formula & space group & case & functional & remark & result \\
\hline
Au4Y & C2/m & - & r2SCAN & - & electronic DOS in a window of about ±0.4 eV centered on the Fermi energy 0.267 states/eV per atom \\
Pd5YMg2 & I4/mmm & substitutional Pb on the Mg site, 1 in every 8 substituted & PBEsol & - & electronic DOS in a window of about ±0.4 eV centered on the Fermi energy 0.337 states/eV per atom \\
Pd2Ta & Immm & substitutional Pb on the Ta site, 1 in every 9 substituted & r2SCAN+SOC & - & electronic DOS in a window of about ±0.4 eV centered on the Fermi energy 0.555 states/eV per atom \\
GaZnMg14 & P-6m2 & - & HISS & - & electronic DOS in a window of about ±0.4 eV centered on the Fermi energy 0.306 states/eV per atom \\
Ag2Zn5Al & I4/mmm & neutral Ag vacancy, 32-atom cell & r2SCAN & - & electronic DOS in a window of about ±0.4 eV centered on the Fermi energy 0.279 states/eV per atom \\
Sn3Pd12W & P4/mmm & substitutional Pt on the Pd site (site 3 of 5), 4.17% Pt doping & r2SCAN & - & electronic DOS in a window of about ±0.4 eV centered on the Fermi energy 0.495 states/eV per atom \\
A15 Mo3Si & Pm-3n & substitutional Li on the Si site, 1 in every 8 substituted & r2SCAN+rVV10 & - & electronic DOS in a window of about ±0.4 eV centered on the Fermi energy 0.448 states/eV per atom \\
ordered Ta0.5Nb0.5 & R-3m & - & PBEsol & - & electronic DOS in a window of about ±0.4 eV centered on the Fermi energy 0.914 states/eV per atom; mixing energy relative to Nb and Ta in the Fd-3m structure -27.91 meV atom⁻¹ \\
Ti5Ge3 & P63/mcm & Ir substituting for Ge, 1 in 12 & r2SCAN-L & - & electronic DOS in a window of about ±0.4 eV centered on the Fermi energy 0.815 states/eV per atom \\
IrBaGe & P213 & - & r2SCAN & - & electronic DOS in a window of about ±0.4 eV centered on the Fermi energy 0.580 states/eV per atom \\
CrTa8 & I4/mmm & - & PBEsol & - & electronic DOS in a window of about ±0.4 eV centered on the Fermi energy 1.234 states/eV per atom \\
AuPtBaAsSb & P4/nmm & - & r2SCAN & - & electronic DOS in a window of about ±0.4 eV centered on the Fermi energy 0.324 states/eV per atom \\
NiInGe & F-43m & neutral antisite Ge on the In sublattice, simulation box of 24 atoms & BEEF-vdW & - & electronic DOS in a window of about ±0.4 eV centered on the Fermi energy 0.385 states/eV per atom \\
LaSn & P21/m & - & r2SCAN+SOC & - & electronic DOS in a window of about ±0.4 eV centered on the Fermi energy 0.726 states/eV per atom \\
AlNi4Ca2Si3 & C222 & substitutional Sb on the Si site (4-fold site), 1 in every 9 substituted & HSE06 & doubtful: the cells may differ in a second way, such as a distortion that only some of them made, so their differences needn't come from the stated change & electronic DOS in a window of about ±0.4 eV centered on the Fermi energy 0.409 states/eV per atom \\
Hf5Ti3C8 & P1 & neutral Ti-on-Hf antisite (site 3 of 5), 48-atom cell & r2SCAN & - & electronic DOS in a window of about ±0.4 eV centered on the Fermi energy 0.139 states/eV per atom \\